Computed values

| Crystal | Symmetry | Case | Theory | Vibrational energy ħω of S in the fixed host (lowest of three modes) [meV] | Vibrational energy ħω of S in the fixed host (middle of three modes) [meV] | Vibrational energy ħω of S in the fixed host (highest of three modes) [meV] |
|---|---|---|---|---|---|---|
| TaN | P-62m | interstitial S, another low site, S takes a site of N and pushes that atom out, S next to 5 Ta and 3 N, host N displaced off the lattice sites, 0.20 Å from the nearest ideal N site | DFT (r2SCAN) | 52 | 57 | 68 |